DFT results

When BaAsSe3 [P21/c] is calculated with r²SCAN+rVV10, the r.m.s. amplitude of vibration of selenium parallel to the a axis at 298 K is 0.142 Å, the rms vibrational amplitude of Se in the b direction at 298 K is 0.146 Å and the root mean square atomic displacement (Se, ∥ c, 298 K) is 0.130 Å.

When BiSrO2F [P2_1/m] is calculated with r2SCAN meta-GGA, the r.m.s. amplitude of vibration of oxygen parallel to the a axis at 298 K is 0.129 Å, the rms vibrational amplitude of O in the b direction at 298 K is 0.093 Å, the root mean square atomic displacement (O, ∥ c, 298 K) is 0.106 Å, the r.m.s. amplitude of vibration of fluorine parallel to the a axis at 298 K is 0.116 Å, the rms vibrational amplitude of F in the b direction at 298 K is 0.128 Å and the root mean square atomic displacement (F, ∥ c, 298 K) is 0.132 Å.

We ran r²SCAN+rVV10 on In3ScY2Se6 [C2/m] and found that its r.m.s. amplitude of vibration of indium parallel to the a axis at 298 K is 0.163 Å, its rms vibrational amplitude of In in the b direction at 298 K is 0.163 Å, its root mean square atomic displacement (In, ∥ c, 298 K) is 0.223 Å, its r.m.s. amplitude of vibration of selenium parallel to the a axis at 298 K is 0.101 Å, its rms vibrational amplitude of Se in the b direction at 298 K is 0.102 Å and its root mean square atomic displacement (Se, ∥ c, 298 K) is 0.112 Å.

We ran r²SCAN+rVV10 on silicon diselenide [P2_1/c] and found that its r.m.s. amplitude of vibration of silicon parallel to the a axis at 298 K is 0.146 Å, its rms vibrational amplitude of Si in the b direction at 298 K is 0.126 Å, its root mean square atomic displacement (Si, ∥ c, 298 K) is 0.126 Å, its r.m.s. amplitude of vibration of selenium parallel to the a axis at 298 K is 0.160 Å, its rms vibrational amplitude of Se in the b direction at 298 K is 0.138 Å and its root mean square atomic displacement (Se, ∥ c, 298 K) is 0.145 Å.

When ThRb4O4 [C2/m] is calculated with r2SCAN meta-GGA, the r.m.s. amplitude of vibration of rubidium parallel to the a axis at 298 K is 0.139 Å, the rms vibrational amplitude of Rb in the b direction at 298 K is 0.131 Å, the root mean square atomic displacement (Rb, ∥ c, 298 K) is 0.139 Å, the r.m.s. amplitude of vibration of thorium parallel to the a axis at 298 K is 0.103 Å, the rms vibrational amplitude of Th in the b direction at 298 K is 0.076 Å and the root mean square atomic displacement (Th, ∥ c, 298 K) is 0.111 Å.

We ran r2SCAN meta-GGA on ZnAlF5·2H2O [Imma] and found that its r.m.s. amplitude of vibration of oxygen parallel to the a axis at 298 K is 0.111 Å, its rms vibrational amplitude of O in the b direction at 298 K is 0.227 Å, its root mean square atomic displacement (O, ∥ c, 298 K) is 0.113 Å, its r.m.s. amplitude of vibration of hydrogen parallel to the a axis at 298 K is 0.147 Å, its rms vibrational amplitude of H in the b direction at 298 K is 0.224 Å and its root mean square atomic displacement (H, ∥ c, 298 K) is 0.170 Å.

We ran r²SCAN+rVV10 on NbFeS5 [P2_1/m] and found that its r.m.s. amplitude of vibration of iron parallel to the a axis at 298 K is 0.117 Å, its rms vibrational amplitude of Fe in the b direction at 298 K is 0.097 Å, its root mean square atomic displacement (Fe, ∥ c, 298 K) is 0.104 Å, its r.m.s. amplitude of vibration of niobium parallel to the a axis at 298 K is 0.086 Å, its rms vibrational amplitude of Nb in the b direction at 298 K is 0.068 Å and its root mean square atomic displacement (Nb, ∥ c, 298 K) is 0.086 Å.

When Re2Ho [P6_3/mmc] is calculated with r2SCAN meta-GGA, the root mean square atomic displacement (Ho, ∥ c, 298 K) is 0.066 Å, the root-mean-square displacement of holmium perpendicular to the c axis at 298 K is 0.067 Å, the root mean square atomic displacement (Re, ∥ c, 298 K) is 0.063 Å and the root-mean-square displacement of rhenium perpendicular to the c axis at 298 K is 0.065 Å.

When ScGdS3 [Pnma] is calculated with r2SCAN meta-GGA, the r.m.s. amplitude of vibration of gadolinium parallel to the a axis at 298 K is 0.080 Å, the rms vibrational amplitude of Gd in the b direction at 298 K is 0.117 Å, the root mean square atomic displacement (Gd, ∥ c, 298 K) is 0.099 Å, the r.m.s. amplitude of vibration of scandium parallel to the a axis at 298 K is 0.082 Å, the rms vibrational amplitude of Sc in the b direction at 298 K is 0.086 Å and the root mean square atomic displacement (Sc, ∥ c, 298 K) is 0.090 Å.

When Ca3Mn(SO4)2(OH)6·3H2O [P6_3/mmc] is calculated with r²SCAN+U, the root mean square atomic displacement (S, ∥ c, 298 K) is 0.074 Å, the root-mean-square displacement of sulfur perpendicular to the c axis at 298 K is 0.089 Å, the root mean square atomic displacement (O, ∥ c, 298 K) is 0.100 Å and the root-mean-square displacement of oxygen perpendicular to the c axis at 298 K is 0.122 Å.

We ran r2SCAN meta-GGA on Fe2RbS3 [Cmcm] and found that its r.m.s. amplitude of vibration of rubidium parallel to the a axis at 298 K is 0.167 Å, its rms vibrational amplitude of Rb in the b direction at 298 K is 0.188 Å, its root mean square atomic displacement (Rb, ∥ c, 298 K) is 0.166 Å, its r.m.s. amplitude of vibration of iron parallel to the a axis at 298 K is 0.118 Å, its rms vibrational amplitude of Fe in the b direction at 298 K is 0.148 Å and its root mean square atomic displacement (Fe, ∥ c, 298 K) is 0.095 Å.

We ran r²SCAN+U on Co2FeGeO6 [R3] and found that its root mean square atomic displacement (Co, ∥ c, 298 K) is 0.063 Å, its root-mean-square displacement of cobalt perpendicular to the c axis at 298 K is 0.056 Å, its root mean square atomic displacement (Fe, ∥ c, 298 K) is 0.061 Å, its root-mean-square displacement of iron perpendicular to the c axis at 298 K is 0.060 Å, its root mean square atomic displacement (Ge, ∥ c, 298 K) is 0.057 Å and its root-mean-square displacement of germanium perpendicular to the c axis at 298 K is 0.052 Å.

We ran r2SCAN meta-GGA on GaPtCuO4 [Imma] and found that its r.m.s. amplitude of vibration of gallium parallel to the a axis at 298 K is 0.062 Å, its rms vibrational amplitude of Ga in the b direction at 298 K is 0.069 Å, its root mean square atomic displacement (Ga, ∥ c, 298 K) is 0.065 Å, its r.m.s. amplitude of vibration of oxygen parallel to the a axis at 298 K is 0.070 Å, its rms vibrational amplitude of O in the b direction at 298 K is 0.069 Å and its root mean square atomic displacement (O, ∥ c, 298 K) is 0.070 Å.

When orthorhombic copper cadmium germanium selenide is calculated with r2SCAN meta-GGA, the r.m.s. amplitude of vibration of copper parallel to the a axis at 298 K is 0.136 Å, the rms vibrational amplitude of Cu in the b direction at 298 K is 0.141 Å, the root mean square atomic displacement (Cu, ∥ c, 298 K) is 0.132 Å, the r.m.s. amplitude of vibration of cadmium parallel to the a axis at 298 K is 0.132 Å, the rms vibrational amplitude of Cd in the b direction at 298 K is 0.138 Å and the root mean square atomic displacement (Cd, ∥ c, 298 K) is 0.128 Å.

We ran r2SCAN meta-GGA on Rb2Se2O7 [C2/c] and found that its r.m.s. amplitude of vibration of oxygen parallel to the a axis at 298 K is 0.181 Å, its rms vibrational amplitude of O in the b direction at 298 K is 0.184 Å and its root mean square atomic displacement (O, ∥ c, 298 K) is 0.189 Å.

We ran r²SCAN+rVV10 on BaGe2As2 [P4_2mc] and found that its root mean square atomic displacement (Ba, ∥ c, 298 K) is 0.112 Å, its root-mean-square displacement of barium perpendicular to the c axis at 298 K is 0.121 Å, its root mean square atomic displacement (Ge, ∥ c, 298 K) is 0.092 Å, its root-mean-square displacement of germanium perpendicular to the c axis at 298 K is 0.092 Å, its root mean square atomic displacement (As, ∥ c, 298 K) is 0.106 Å and its root-mean-square displacement of arsenic perpendicular to the c axis at 298 K is 0.094 Å.

We ran r²SCAN+rVV10 on Ba(SCN)Cl·H2O [Pnma] and found that its r.m.s. amplitude of vibration of chlorine parallel to the a axis at 298 K is 0.122 Å, its rms vibrational amplitude of Cl in the b direction at 298 K is 0.135 Å and its root mean square atomic displacement (Cl, ∥ c, 298 K) is 0.135 Å.

When AuNa5O4 [C2/m] is calculated with r2SCAN meta-GGA, the r.m.s. amplitude of vibration of oxygen parallel to the a axis at 298 K is 0.108 Å, the rms vibrational amplitude of O in the b direction at 298 K is 0.090 Å and the root mean square atomic displacement (O, ∥ c, 298 K) is 0.110 Å.

When Ca6Se5S [C2/m] is calculated with r²SCAN+rVV10, the r.m.s. amplitude of vibration of calcium parallel to the a axis at 298 K is 0.094 Å, the rms vibrational amplitude of Ca in the b direction at 298 K is 0.094 Å, the root mean square atomic displacement (Ca, ∥ c, 298 K) is 0.094 Å, the r.m.s. amplitude of vibration of selenium parallel to the a axis at 298 K is 0.088 Å, the rms vibrational amplitude of Se in the b direction at 298 K is 0.088 Å and the root mean square atomic displacement (Se, ∥ c, 298 K) is 0.088 Å.

We ran r²SCAN+rVV10 on ordered Mg0.5Cd0.5Se0.5S0.5 [R3m] and found that its root mean square atomic displacement (S, ∥ c, 298 K) is 0.123 Å and its root-mean-square displacement of sulfur perpendicular to the c axis at 298 K is 0.113 Å.

We ran r2SCAN meta-GGA on δ-yttrium pyrosilicate [Pnma] and found that its r.m.s. amplitude of vibration of oxygen parallel to the a axis at 298 K is 0.085 Å, its rms vibrational amplitude of O in the b direction at 298 K is 0.083 Å and its root mean square atomic displacement (O, ∥ c, 298 K) is 0.083 Å.

When Ca3B2N4 [Pnnm] is calculated with r2SCAN meta-GGA, the r.m.s. amplitude of vibration of nitrogen parallel to the a axis at 298 K is 0.100 Å, the rms vibrational amplitude of N in the b direction at 298 K is 0.100 Å and the root mean square atomic displacement (N, ∥ c, 298 K) is 0.101 Å.

We ran r2SCAN meta-GGA on Al2Ba3Ge2 [Immm] and found that its r.m.s. amplitude of vibration of barium parallel to the a axis at 298 K is 0.112 Å, its rms vibrational amplitude of Ba in the b direction at 298 K is 0.109 Å, its root mean square atomic displacement (Ba, ∥ c, 298 K) is 0.114 Å, its r.m.s. amplitude of vibration of aluminum parallel to the a axis at 298 K is 0.098 Å, its rms vibrational amplitude of Al in the b direction at 298 K is 0.123 Å and its root mean square atomic displacement (Al, ∥ c, 298 K) is 0.099 Å.

When Nd2CoS2O14Te2 [P-1] is calculated with r²SCAN+U, the r.m.s. amplitude of vibration of tellurium parallel to the a axis at 298 K is 0.083 Å, the rms vibrational amplitude of Te in the b direction at 298 K is 0.096 Å, the root mean square atomic displacement (Te, ∥ c, 298 K) is 0.089 Å, the r.m.s. amplitude of vibration of sulfur parallel to the a axis at 298 K is 0.102 Å, the rms vibrational amplitude of S in the b direction at 298 K is 0.090 Å and the root mean square atomic displacement (S, ∥ c, 298 K) is 0.087 Å.

We ran r2SCAN meta-GGA on post-perovskite RhCaO3 and found that its r.m.s. amplitude of vibration of oxygen parallel to the a axis at 298 K is 0.070 Å, its rms vibrational amplitude of O in the b direction at 298 K is 0.073 Å and its root mean square atomic displacement (O, ∥ c, 298 K) is 0.071 Å.

When VAgP2Se6 [P1] is calculated with r²SCAN+rVV10, the r.m.s. amplitude of vibration of silver parallel to the a axis at 298 K is 0.188 Å, the rms vibrational amplitude of Ag in the b direction at 298 K is 0.181 Å, the root mean square atomic displacement (Ag, ∥ c, 298 K) is 0.238 Å, the r.m.s. amplitude of vibration of vanadium parallel to the a axis at 298 K is 0.094 Å, the rms vibrational amplitude of V in the b direction at 298 K is 0.093 Å and the root mean square atomic displacement (V, ∥ c, 298 K) is 0.117 Å.

We ran r²SCAN+rVV10 on Mg4ZnSe5 [R3m] and found that its root mean square atomic displacement (Mg, ∥ c, 298 K) is 0.124 Å, its root-mean-square displacement of magnesium perpendicular to the c axis at 298 K is 0.124 Å, its root mean square atomic displacement (Zn, ∥ c, 298 K) is 0.121 Å, its root-mean-square displacement of zinc perpendicular to the c axis at 298 K is 0.124 Å, its root mean square atomic displacement (Se, ∥ c, 298 K) is 0.113 Å and its root-mean-square displacement of selenium perpendicular to the c axis at 298 K is 0.113 Å.

We ran r²SCAN+U on NaFeSe2O8 [C2/m] and found that its r.m.s. amplitude of vibration of sodium parallel to the a axis at 298 K is 0.146 Å, its rms vibrational amplitude of Na in the b direction at 298 K is 0.187 Å, its root mean square atomic displacement (Na, ∥ c, 298 K) is 0.118 Å, its r.m.s. amplitude of vibration of iron parallel to the a axis at 298 K is 0.095 Å, its rms vibrational amplitude of Fe in the b direction at 298 K is 0.081 Å and its root mean square atomic displacement (Fe, ∥ c, 298 K) is 0.095 Å.

When CdNa6O4 [P4_2/nmc] is calculated with r2SCAN meta-GGA, the root mean square atomic displacement (Na, ∥ c, 298 K) is 0.106 Å, the root-mean-square displacement of sodium perpendicular to the c axis at 298 K is 0.110 Å, the root mean square atomic displacement (Cd, ∥ c, 298 K) is 0.103 Å, the root-mean-square displacement of cadmium perpendicular to the c axis at 298 K is 0.085 Å, the root mean square atomic displacement (O, ∥ c, 298 K) is 0.095 Å and the root-mean-square displacement of oxygen perpendicular to the c axis at 298 K is 0.094 Å.

When Cu2BS3 [Cc] is calculated with r2SCAN meta-GGA, the r.m.s. amplitude of vibration of sulfur parallel to the a axis at 298 K is 0.079 Å, the rms vibrational amplitude of S in the b direction at 298 K is 0.078 Å and the root mean square atomic displacement (S, ∥ c, 298 K) is 0.080 Å.

When Sr2Rh5B4 [Fmmm] is calculated with r2SCAN meta-GGA, the r.m.s. amplitude of vibration of boron parallel to the a axis at 298 K is 0.076 Å, the rms vibrational amplitude of B in the b direction at 298 K is 0.087 Å and the root mean square atomic displacement (B, ∥ c, 298 K) is 0.071 Å.

When SnAuSm [P6_3mc] is calculated with r2SCAN meta-GGA, the root mean square atomic displacement (Sm, ∥ c, 298 K) is 0.082 Å, the root-mean-square displacement of samarium perpendicular to the c axis at 298 K is 0.085 Å, the root mean square atomic displacement (Au, ∥ c, 298 K) is 0.120 Å, the root-mean-square displacement of gold perpendicular to the c axis at 298 K is 0.090 Å, the root mean square atomic displacement (Sn, ∥ c, 298 K) is 0.086 Å and the root-mean-square displacement of tin perpendicular to the c axis at 298 K is 0.080 Å.